Computed values

Within PET-OMat-S (machine-learned potential), Al2SrY in #225 is found to have a longitudinal wave velocity of the polycrystalline aggregate of 4.558 km/s, an isotropic aggregate V_S of 2.551 km/s and an elastic-constant Debye temperature T_D of 283.4 K.
MgSe2Zn in #160 (+1.5% biaxial strain in the (0001) plane) was studied in HSE06 hybrid DFT, where its theoretical E_gap equals 2.58 eV.
Be2CdSe4Zn in #38 was studied in r2SCAN meta-GGA, where its formation enthalpy equals -0.80 eV per atom.
MgZn2O3 in I-4m2 (-0.75% biaxial strain in the (110) plane) was studied in DFT (PBEsol), where its energy relative to the unstrained structure equals 0.468 meV per atom and its average of the two in-plane principal stresses (tension taken as positive) equals -0.765 GPa.
Cl6GaNb in #148 was studied in optB88-vdW, where its formation enthalpy equals -1.39 eV per atom.
Within vdW-DF-cx, LaRuSn3 in #107 is found to have a density of states within about 0.2 eV of the Fermi energy of 0.410 states/eV per atom.
Within GAM, KSiTl in #187 is found to have a bulk modulus of 22 GPa.
Within DFT (PBEsol), MoRh2Ru4W in #38 is found to have a theoretical E_gap of 0.00 eV.
Ta3Nb3As3Sb2P in C2 was studied in DFT (PBEsol) (remark: without LO-TO splitting), where its maximum zone-center phonon frequency (no LO-TO splitting) equals 360 1/cm.
Within DFT (PBEsol), ZrVSn in P4/nmm is found to have a volume of 19.0 Å³ per atom.
Within DFT (PBEsol), Ga3N5Sc2 in #44 (remark: doubtful) is found to have an effective mass of electrons of 0.79 mₑ.
Se3SnTeZr in #156 was studied in r²SCAN+rVV10, where its theoretical density equals 5.772 g cm⁻³, its mean nearest-neighbor separation equals 2.747 Å, its length of lattice vector a equals 3.868 Å, its c lattice constant equals 12.75 Å and its average distance from the Sn site to its 6 nearest neighbors equals 2.811 Å.